Computed values

DFT (r2SCAN) predicts that Li2PdIn (space group F-43m, No. 216) (at 5 GPa) has a density of states within about 0.2 eV of the Fermi level of 0.334 states/eV per atom and a mean Fermi velocity of 9.777 10⁵ m/s. Stillinger-Weber (force field) gives CdHgSTe (space group R3m, No. 160) (under biaxial strain of +1.5% in the (0001) plane) a lowest optical phonon at the zone centre (negative if imaginary) of 55.45 cm⁻¹. DFT-PBEsol gives In2GaAlS6 (space group P-6m2) (at 2 GPa) (remark: without LO-TO splitting) a highest zone-center phonon of 460 cm-1. MACE-MPA-0 (machine-learned potential) predicts that ordered Hf0.4Zr0.6Se2 (space group R-3m, No. 166) has a lowest optical phonon at the zone centre (negative if imaginary) of 28.69 cm⁻¹. hybrid DFT (HSE06) gives La2ScAlO6 (space group P4/mmm, No. 123) (at 4 GPa) a calculated band gap of 4.31 eV. r²SCAN+D3(BJ) predicts that Mg2Cd3HgTe6 (space group Cm) (remark: doubtful: it includes the strain energy of another functional's geometry) has a formation energy of -0.62 eV/atom. GFN1-xTB (tight binding) predicts that In4GaAlN6 (space group P3m1, No. 156) has a lowest optical phonon at the zone centre (negative if imaginary) of 36.60 cm⁻¹. GLLB-SC gives SnGe4SeTe4 (space group Cm) (-1% biaxial strain in the (010) plane) a calculated band gap of 0.68 eV. rev-vdW-DF2 gives ordered W0.25Mo0.75Se2 (space group P-6m2, No. 187) a formation energy of -0.65 eV/atom. DFT (r2SCAN) predicts that ordered Mg0.5Zn0.5Se (space group Cm, No. 8) (under biaxial strain of -1.6% in the (100) plane) has a lattice constant a of 7.227 Å, a lattice constant b of 12.12 Å, a lattice constant c of 6.587 Å, a density of 4.275 g/cm³, a mean distance to the nearest neighbour of 2.469 Å and a shortest distance from Zn to its first shell of neighbours of 2.433 Å. TPSS predicts that HfZrGe2O8 (space group P2, No. 3) (remark: doubtful: it includes the strain energy of another functional's geometry) has a formation energy of -2.52 eV/atom. DFT (r2SCAN) gives ordered W0.75Mo0.25Si2 (space group P2/m, No. 10) a formation energy of -0.34 eV/atom. MACE-MPA-0 (machine-learned potential) gives Hg2Sn2S2TeSe (space group Pmm2, No. 25) a formation energy of -0.22 eV/atom. DFT (LDA) gives Cu3Au-type Pt3Ni a volume of 13.8 Å³/atom. DFT-PBE predicts that t-ZrO2 (remark: doubtful: it includes the strain energy of another functional's geometry) has an energy relative to the Pca21 structure of 14.63 meV/atom. PET-MAD-S 1.6 (machine-learned potential) predicts that RbK5Cl6 (space group C2/m, No. 12) (under biaxial strain of +0.75% in the (100) plane) has an energy relative to the unstrained cell of 0.291 meV/atom and a mean in-plane stress, positive in tension of 0.203 GPa.